Calculated properties

Calculations on NiLa2Se2S2 (space group I4/mmm) with r2SCAN yield a maximum on-site magnetic moment of 1.13 Bohr magnetons, a magnetisation μ0M of 0.00 T and a FM stabilisation energy against the most favourable competing order of -172 meV per magnetic atom.

With r2SCAN+DMFT at 600 K, paramagnetic, with an assumed rate for phonons, we obtain for Ir2CrO6 (space group P4_2/mnm) (double counting: following, bands: r2scan, kelvin: 600) an electrical resistivity ρ of the paramagnetic phase at 600 K from DMFT of 260 micro-ohm cm and a Seebeck coefficient S of the paramagnetic phase at T = 600 K from DMFT of 4 uV/K.

Calculations on Sn4AlGaRb2 (space group Cc) (temperature: 600, bands: hse06, carriers: holes, doping: 19) with strained cells' levels (r2SCAN, without spin-orbit coupling) yield a hole deformation potential of 2.8 eV.

With r2SCAN+rVV10, we obtain for the AlGaTlI3 (011) surface (space group P2_1/m) a surface energy σ of 0.24 J/m2.

Calculations on Al6AgCu5Si11P20Se4 (space group P1) with HSE06 yield a calculated minimum direct energy gap of 2.07 eV.

Calculations on GaScAs2 (space group Pna2_1) with r2SCAN yield an enthalpy of formation of -0.72 eV per atom.

Calculations on Sn2Au7Ca3Ge2 (space group Imm2) with r2SCAN yield a B0 of 82 GPa.

Calculations on Te5S (space group C2) (temperature: 300, bands: hse06, carriers: holes, doping: 19) with AMSET without the carriers' screening of phonons (r2SCAN's bands fitted to HSE06's, with spin-orbit coupling) yield a polar optical phonon (POP) fraction of intrinsic hole scattering at room temperature of 66 %, an inverse hole lifetime due to polar phonons in the impurity-free crystal at room temperature of 21.5 per ps and a Seebeck coefficient calculated with AMSET at room temperature and a hole concentration of 10¹⁹ cm⁻³ of 252 uV/K.